DFT results

Q: What does HSE06 give for CuAuBa₂ (space group R3m, #160) (+1.2% [1-100] uniaxial strain)?
A: The theoretical E_gap is 0.00 eV.